{"compound": "AgH2As3O9", "space_group": "No. 2", "method": "DFT (r2SCAN)", "single-crystal elastic constant C11 [GPa]": 122, "single-crystal elastic constant C12 [GPa]": 23.3, "single-crystal elastic constant C13 [GPa]": 30.0, "single-crystal elastic constant C22 [GPa]": 80.8, "single-crystal elastic constant C23 [GPa]": 19.6, "single-crystal elastic constant C33 [GPa]": 63.3}
{"compound": "Th3Al2", "space_group": "P4/mbm", "method": "DFT (r2SCAN)", "real part of the dielectric constant at a wavelength of 633 nm": -13, "optical dielectric constant (imaginary part, 633 nm)": 28}